Simulation summary

| formula | symmetry | functional | remark | enthalpy of mixing ΔH_mix from the Fm-3m end members SnTe and PbTe [meV/atom] |
|---|---|---|---|---|
| SnPbTe2 | P4/mmm | GGA-PBE | doubtful: the cell and its end members may not have kept one structure | 6.062 |